[LAK] SbAlO2S in P4mm: directionally averaged hole effective mass (harmonic mean) = 0.552 m0